Simulation summary

r2SCAN meta-GGA predicts that the (0001) surface of MgHfTaN3 in P-6m2 has a surface energy σ of 1.91 J/m^2.
HSE06 hybrid DFT predicts that TlFeS2 in C2/m has a theoretical energy band gap of 2.30 eV.
HSE06+D3 predicts that InSbS in Pnma (remark: relaxed again to a volume 8% smaller than its try's) has a HSE06 maximum zone-center phonon frequency without the non-analytical term correction of 290 cm⁻¹, a HSE06 intensity of the strongest IR band as a share of the total IR intensity of 36 %, a HSE06 integrated intensity of the strongest infrared band of 399 km/mol per formula unit and a HSE06 total integrated infrared absorption intensity per unit volume of 14.31 km/mol per Å³.
r2SCAN meta-GGA predicts that CuBe2BS4 in P-42m has an elastic shear modulus of 67 GPa and a Young's modulus of 168 GPa.
r2SCAN meta-GGA predicts that Ca$_{3}$MgPd$_{2}$Ag in Cmcm has a fully quasi-harmonic mean linear thermal expansivity at room temperature computed with r2SCAN of 17.2 10⁻⁶/K and a fraction of the positive contribution to thermal expansion canceled by modes with negative Grüneisen parameters at room temperature (r2SCAN) of 0.00 %.
Boltzmann equation in the hybrid HSE06 gives ordered W$_{0.5}$Mo$_{0.5}$GeAs in Cm (temperature: 300) a directionally averaged HSE06 κ$_{L}$ at room temperature of 20.3 W/m-K, a smallest principal value of the HSE06 BTE lattice thermal conductivity tensor at room temperature of 17.94 W/m-K, a HSE06 Boltzmann-transport lattice thermal conductivity anisotropy (highest/lowest direction) at room temperature of 1.21 and a ratio of coherences' conductivity κ$_{C}$ to total lattice thermal conductivity at room temperature (Boltzmann equation, HSE06) of 0.22 %.
r2SCAN, of the electrons alone, at long wavelengths predicts that KNbO2F2 in Ama2 has a n$_{max}$ − n$_{min}$ of 0.436 and an index of refraction (n) of 1.783.
r2SCAN meta-GGA predicts that MgGa$_{2}$HfN$_{4}$ in R$\bar{3}$m has a D$_{calc}$ of 7.19 g cm⁻³, a decomposition energy (negative if stable) of 148 meV atom⁻¹ and a cohesive energy of 5.13 eV per atom.
r2SCAN meta-GGA gives Ca$_{3}$InN in Pm$\bar{3}$m a total magnetic moment per atom of 0.00 μB per atom.
r2SCAN+rVV10 gives tetragonal BaTiO3 in P4mm a total magnetic moment per atom of 0.00 μB per atom.
r2SCAN meta-GGA gives Al$_{4}$SiO$_{8}$ in F$\bar{4}$3m a theoretical energy band gap of 3.53 eV. As measured, Al4SiO8 (mullite, Pbam) has a band gap of 7.7 eV (single crystal, 2:1-mullite).
r2SCAN meta-GGA predicts that the silicon sesquioxide(10$\bar{1}$1) surface in R$\bar{3}$c has a surface energy σ of 1.48 J/m^2.
HSE06 hybrid DFT gives B$_{2}$P$_{2}$O$_{7}$F$_{2}$ in C2 a theoretical min. direct gap of 9.55 eV.
r2SCAN meta-GGA predicts that Li2Ca5MgSc4O11 in R3m has a formation energy per atom of -2.96 eV per atom.
r2SCANh gives CdGa$_{18}$P$_{18}$S in R3 (without spin polarization) a theoretical energy band gap of 2.36 eV.
Boltzmann equation in PET-OMat, on a structure that the potential relaxed and DFT didn't gives AgCu$_{3}$FeTiTa$_{2}$O$_{12}$ in P$\bar{1}$ (temperature: 300) a direction-averaged lattice thermal conductivity at room temperature from the phonon BTE with a machine-learning interatomic potential of 3.70 W/m-K, a highest principal lattice thermal conductivity at room temperature from the Peierls–Boltzmann equation with a machine-learned force field of 4.03 W/m-K, a lowest principal lattice thermal conductivity (LTC) at room temperature from a phonon BTE calculation with a machine learning potential (MLP) of 3.38 W/m-K, a lattice thermal conductivity anisotropy ratio κ$_{max}$/κ$_{min}$ at room temperature (BTE, machine-learned potential) of 1.19, a direction-averaged LTC in the isotopically pure limit at room temperature (MLP-based phonon BTE) of 3.73 W/m-K and an avg. phonon linewidth/frequency (300 K, BTE, ML potential) of 3.01 %.
r2SCAN meta-GGA predicts that α-spodumene (LiAlSi$_{2}$O$_{6}$) has an elastic shear modulus of 85 GPa and a Young's modulus of 215 GPa. As measured, it has a shear modulus of 72 GPa (spodumene, single crystal, 298 K, isotropic average). As measured, LiAlSi2O6 (keatite type, P41212) has a Young's modulus of 118 GPa (ceramic).
r2SCAN+U gives Nd$_{2}$Mn$_{2}$O$_{7}$ in P2$_{1}$ an elastic shear modulus of 85 GPa and a Young's modulus of 218 GPa.
HSE06 hybrid DFT predicts that CaCuVO$_{4}$(OH) in P2$_{1}$2$_{1}$2$_{1}$ has a theoretical min. direct gap of 3.82 eV.
HSE06 hybrid DFT gives brookite titanium dioxide in Pbca a formation energy per atom of -3.19 eV per atom. Experiment gives TiO2 (Pbca) a formation enthalpy of -3.254 eV/atom (brookite, 298 K).
G₀W₀@r2SCAN (with r2SCAN's spin-orbit coupling added) predicts that MgSeO4 in Imma has a theoretical spin-orbit-corrected G0W0 minimum direct gap of 6.77 eV and a theoretical difference between the direct and fundamental band gaps (G0W0+SOC) of 0.00 eV.
r2SCAN meta-GGA gives LaGaN$_{2}$ in Pbca a formation energy per atom of -1.00 eV per atom.
r2SCAN meta-GGA predicts that Sc3Pt4Zn in P4/mmm has an elastic shear modulus of 53 GPa and a Young's modulus of 143 GPa.
r2SCAN meta-GGA predicts that MgTaVCoIr$_{2}$Sb$_{3}$ in Cc has a total magnetic moment per atom of 0.00 μB per atom.